Calculated properties

Crystal & Symmetry & System & Theory & Remark & Result \\
\hline
rhodium monoboride & P63/mmc, No. 194 & (10-10) slab, Rh-terminated, with 2 B beneath & r2SCAN & - & tensile surface stress averaged over directions 4.0 N/m \\
NbSiAs & P4/nmm, No. 129 & (001) slab, As-terminated, with Nb beneath & r2SCAN & - & work function 5.2 eV \\
Sc3GaO6 & R-3, No. 148 & N-on-O substitution (N_O), frac. coords [0.03, 0.21, 0.4], Wyckoff symbol 18f & r2SCAN with HSE06 band edges & - & unpaired electrons (charge +3) 0.00; unpaired electrons (charge +2) 1; unpaired electrons (charge +1) 0.00; unpaired electrons (charge 0) 1; unpaired electrons (charge -1) 0.00 \\
La3AgSiSe7 & P63, No. 173 & vacancy on the Se sublattice (V_Se), Wyck. 6c, x/a = 0.11, y/b = 0.59, z/c = 0.72 & r2SCAN with HSE06 band edges & further charges may be stable & zero phonon line (hole capture at charge +1) 1.37 eV; relaxation energy (hole capture at charge +1) 1.30 eV; mean phonon energy (hole capture at charge +1) 14 meV; lower bound on the Huang Rhys factor (hole capture at charge +1) 90.7; classical barrier to nonradiative capture (hole capture at charge +1) 0.00 eV \\